Simulation summary

PBEsol run on NbMoN₂ [P3̄m1, trigonal], P-3m1 order with 62% unlike pairs (remark: doubtful: it includes the strain energy of another functional's geometry) finished: energy measured from that of the P3̄m1 ordering with an unlike-pair fraction of 25% = -12.05 meV per atom
PBE run on HfZrAs₂P₂ [Pm, monoclinic] finished: DOS within ~0.4 eV of EF = 0.172 states/eV per atom
PBE+U run on LiCoSi₂O₆ [Cc, monoclinic] finished: a-axis lattice constant = 7.368 Å, b = 7.308 Å, unit-cell edge length c = 10.40 Å, ∠(a, c) of the conventional cell = 109.5 deg
PBEsol run on BaScIr6Si4 [P6/mmm], at 6 GPa finished: (V − V0)/V0 = -2.742 %
r²SCAN run on KCoF₃ [P4/mmm, tetragonal], at 3 GPa finished: ρ_calc = 4.050 g/cc, mean nearest-neighbour distance = 2.158 Å, shortest K–X distance (X in the first shell) = 2.813 Å, maximum first-shell bond length around potassium = 2.827 Å, (V − V0)/V0 = -3.121 %; vs measured: KCoF3 (perovskite, Pm-3m) at ambient pressure: density 3.82 g/cm³
MACE-MPA-0+D3(BJ) (machine-learned potential) run on TaNb₂P₃ [Cm, monoclinic], -4.5% uniaxial strain along [010], other dimensions held finished: energy difference ΔE with respect to the unstrained lattice = 49.31 meV per atom, axial stress under uniaxial loading (tensile positive) = -24.67 GPa
rev-vdW-DF2 run on MgSnZn₂O₄ [Cm, monoclinic] finished: theoretical E_gap = 1.0 eV
PBE0 run on HfO2 [Pca21] finished: theoretical E_gap = 6.8 eV; vs measured: HfO2 (phase not stated): band gap 5.5 eV (approximate)
MACE-MPA-0 (machine-learned potential) run on ZrCoBi [F4̄3m, cubic], -1.5% uniaxial strain along [001], other dimensions held (remark: without LO-TO splitting) finished: maximum zone-center phonon frequency (no LO-TO splitting) = 231 cm-1
Stillinger-Weber (force field) run on Cd3Hg2Te5 [R3m], at 0.5 GPa finished: volume = 33 Å3/atom
PBE+D3(BJ) run on WMoS₂Se₂ [Pm, monoclinic], -1.5% biaxial strain in the (001) plane, other dimensions held finished: direction-averaged hole mass mh (harmonic mean) = 0.901 m₀, energy difference ΔE with respect to the unstrained lattice = 7.304 meV per atom, direction-averaged in-plane stress σip (positive for tension) = -4.136 GPa
PBE run on SrPbTi₂O₆ [P4/mmm, tetragonal], +1.5% biaxial strain in the (001) plane (remark: doubtful) finished: direction-averaged hole mass mh (harmonic mean) = 1.691 m₀
PBEsol run on vacancy-ordered double perovskite Cs₂HfI₆, +3% biaxial strain in the (110) plane, other dimensions held finished: mean nearest-neighbour distance = 3.111 Å, shortest Hf–X distance (X in the first shell) = 2.833 Å, maximum first-shell bond length around hafnium = 2.841 Å
r2SCAN+rVV10 run on 1T-CrTe₂ finished: density of states at the Fermi energy = 0.452 states/eV per atom, average vF = 6.036 10⁵ m/s, degree of spin polarisation around EF = 26.67 %, maximum atom-resolved spin moment = 3.107 μB
AM05 run on wurtzite MgSe [P6₃mc, hexagonal], +3% biaxial strain in the (11-20) plane finished: theoretical E_gap = 2.4 eV; vs measured: unstrained MgSe (zinc blende, F-43m): band gap 4.05 eV (300 K)
r²SCAN run on AgCrMo3O8 [Cm] finished: maximum atom-resolved spin moment = 3.020 μB